First-principles data

crystal; symmetry; case; method; result
monoclinic TaWS₂Se₂; Cm; atomically thin sheet, layer count 2; r²SCAN; density of states N(E) averaged over approximately EF ± 0.2 eV 0.480 states/eV per atom
rhombohedral CrPI; R3m; -; GGA-PBE; "density of states N(E) averaged over approximately EF ± 0.2 eV 0.605 states/eV per atom; mean Fermi speed 2.426 10⁵ m/s; spin polarization ratio near the Fermi energy 96.11 %; largest local magnetic moment (spin contribution) 2.185 μB"